gaseous PtOCl2, name: dichlorooxoplatinum by CCSD(T)//ωB97X-D3(BJ) (remark: not checked against measurements; a ground state's spin is unsure; lacks the spin-orbit correction) → IE_v 10.42 eV
dissociation of adsorbed AlH3Cl into adsorbed AlH2Cl and H on W(110) by RPBE//rev-vdW-DF2 → activation energy from the adsorbed reactant 0.05 eV
Gd,Ta-codoped polar orthorhombic ZrO2 (Pca2₁) with 3.12% Gd and 3.12% Ta on the cation sites, stress-free, one Zr30GdTaO64 SQS, monodomain, 1 = long axis, 3 = polarization direction with fluorite as the nonpolar reference by PBEsol (remark: not checked against measurements) → piezoelectric coefficient d33 -2.7 pm/V, piezoelectric coefficient d31 -2.7 pm/V, piezoelectric coefficient d32 -2.9 pm/V, piezoelectric coefficient d15 -3.2 pm/V, piezoelectric coefficient d24 9.9 pm/V, effective thin-film piezoelectric constant d33,f, clamped in plane, along c -4.52 pm/V
quartz (SiO2) (space group P3221), substitutional As on the Si site paired with substitutional Al on the Si site, charge +1, spin 1/2, about C1 symmetry, nucleus: O with 1 Si at 1.61 Å and 1 Al at 1.70 Å, 2.72 Å from the atom with the most spin by HSE06 (remark: HSE06, which gave the structure, may spread the hole too far) → atomic p spin population ρp (PAW sphere) 0.096 electrons
Mn substituting for Ni at the (110) twin boundary in MnP-type NiSi, 2.94 solute atoms per nm² by r²SCAN + Landauer transport (remark: this method missed its lab check on pure metals' clean boundaries; the functionals differ widely on the added resistance; what a magnetic solute adds depends strongly on the functional; the functionals differ on the solute's moment; may not be converged) → solute contribution to the specific grain boundary resistance 0.22 fΩ m², RA product 1.39 fΩ m², electron reflection coefficient R (mean) 45.7 %, ballistic Landauer conductance per unit area 0.3287 ×10¹⁵ S/m²
amorphous Al2O3 with 7.2 OH per 100 Å² of surface, reaction O-H* + BuCCH → O-(BuCCH·H)* (BuCCH = 1-hexyne), lateral cell area 1.11 nm², under 10 Pa of gas by transition-state theory on ωB97M-V//r²SCAN+rVV10 (remark: r2SCAN+rVV10 missed its lab check on sticking probabilities; includes a surface proton's move; one patch of a glass that a learned potential made; other bonds change too; the product can fall back, so it assumes a further step that takes 1 s; the slab has a lower form) → log10 of net reaction events per site per second at 150 °C, disregarding competing reactions -11.4, log10 of net reaction events per site per second at 250 °C, disregarding competing reactions -9.7, log10 of net reaction events per site per second at 350 °C, disregarding competing reactions -10.0, log10 of net reaction events per site per second at 450 °C, disregarding competing reactions -10.7
GaN in the NaCl (B1) structure containing 25% magnesium and 12.5% tantalum on the metal sites, fully relaxed, single Ga30Mg12Ta6N48 SQS by r²SCAN+rVV10 → mean Bader charge on Ga atoms 1.72 e, mean Bader charge on Ta atoms 2.64 e, mean Bader charge on Mg atoms 1.72 e, mean Bader charge on N atoms -1.84 e
Bi substituting for Cu at the Σ5 (210)[001] symmetric tilt grain boundary in fcc Cu, one Bi atom per 0.14 nm² of boundary, pulled along its normal at 0 K with the lateral lattice held, 30-site bicrystal 3.6 Å across at its narrowest with boundaries 12 Å apart by RPBE (remark: not checked against measurements) → ideal tensile strength change Δσ_max/σ_max(clean GB) -42.5 %
rutile TiO2 with 1 Al for Ti and 1 F for O in 8 formula units, lowest arrangement found, (110) film at 0% biaxial strain, space group Cm, the ideal rutile cell's axes a ≤ b by r²SCAN+rVV10 (remark: not checked against measurements) → lattice parameter along the a axis 4.571 Å, b lattice parameter 4.571 Å, lattice parameter c 2.943 Å, V_cell/Z 30.74 Å^3, maximum deviation of the cell angles from 90° 0.9 °
clean Mo(110) vs. β-Si3N4(0001) bearing 6.0 OH/nm² and 6.0 NH/nm², initial uptake of Mo(C6H6)2 with no inhibitor, gas-phase precursor at a pressure of 10 Pa by transition-state theory on optB88-vdW//r²SCAN+rVV10 (no better than guessing on published processes) (remark: r2SCAN+rVV10 missed its lab check on sticking probabilities; first steps on ideal surfaces, not a film's selectivity; the limits are for a further step that takes 1 s or no time; the slab has a lower form; this approach missed its lab check on selectivity; uptake on Mo(110) may be too high; uptake on hydroxylated Si3N4 may be too low) → lower bound on log10 of the Mo(110):hydroxylated Si3N4 uptake-rate ratio at 150 °C 12.5, lower bound on log10 of the Mo(110):hydroxylated Si3N4 uptake-rate ratio at 250 °C 10.9, lower bound on log10 of the Mo(110):hydroxylated Si3N4 uptake-rate ratio at 350 °C 9.8, log₁₀ of uptake rate on Mo(110) over hydroxylated Si3N4 (upper limit, 150 °C) 14.0, log₁₀ of uptake rate on Mo(110) over hydroxylated Si3N4 (upper limit, 250 °C) 14.7, log₁₀ of uptake rate on Mo(110) over hydroxylated Si3N4 (upper limit, 350 °C) 15.2
(0001) face of ruthenium with atomic oxygen adsorbed in one of every four hcp hollows (2×2 periodicity), reaction BuSH → SBu* + H* (by S-H scission, on the surface's metal atoms; BuSH = butanethiol), lateral cell area 1.01 nm², under 10 Pa of gas by transition-state theory on r²SCAN+rVV10 (remark: this method missed its lab check on sticking probabilities; with estimated vibrations) → log10 of net reaction events per site per second at 150 °C, disregarding competing reactions 4.4, log10 of net reaction events per site per second at 250 °C, disregarding competing reactions 4.4, log10 of net reaction events per site per second at 350 °C, disregarding competing reactions 4.3, log10 of net reaction events per site per second at 450 °C, disregarding competing reactions 4.3
Cl-covered Ge(001)-2×1, reaction SiH4(g) + Cl* → SiH3* + HCl(g) (exchange with a surface group; the two bonds swap partners) at a surface Ge atom, 2.56 nm² cell by ωB97M-V//r²SCAN+rVV10 (remark: not checked against measurements) → E_ads before reaction (negative = bound) -0.17 eV, energy change on going from the separated reactants to the separated products 0.10 eV, reaction energy excluding product desorption (separated reactants to adsorbed products) -0.07 eV, desorption energy of the volatile product 0.17 eV
fluorosilicate glass (SiOF) with 7% F (modelled as Si36F8O68), reaction Si-F + H2O → Si-OH + HF of one molecule with one Si-F bond, at one 1.58 Å bond picked for a low transition state, with the attacked Si bonded to 1 F and 3 O, and the leaving F to 1 Si by r²SCAN+rVV10 (remark: the glass is a bond-switching model) → ZPE correction to the energy of the reactant complex (relative to the isolated molecule and pristine glass) 0.13 eV, ZPE of the transition state minus that of the free gas and the empty glass 0.03 eV, change in zero-point energy on reaction, from the free gas and the empty glass to the reacted glass and the free by-product 0.00 eV
amorphous HfO2 with 6.7 OH per 100 Å² of surface, tetrakis(dimethylamido)hafnium adsorbed, lateral cell area 1.19 nm², under 10 Pa of gas by transition-state theory on HSE06-D3(BJ)//r²SCAN+rVV10 (remark: not checked against measurements; includes a rearrangement of the surface; one patch of a glass that a learned potential made) → lg θeq for molecular adsorption at 250 °C, with no reactions considered -0.4
Mo(C6H6)(CO)* → Mo(C6H6)* + CO* on Mo(110) precovered with 8.0 O atoms/nm², 1.12 nm² surface supercell by harmonic transition-state theory on RPBE//rev-vdW-DF2 (remark: the barrier may be too high, as the path starts above the reactants' lowest state; the layer rearranges into a higher form than its reference, and a lower one may exist) → 300 °C reverse rate constant per site at unit coverages, log10(k/s⁻¹) 5.3
NiO(acac) adsorbed on Ni(111), acac: acetylacetonate by r²SCAN+rVV10//rev-vdW-DF2 (remark: the same calculation in rev-vdW-DF2 missed its lab check) → ΔE_form (ref. Ni(s), CH4(g), H2O(g), H2(g)) 4.96 eV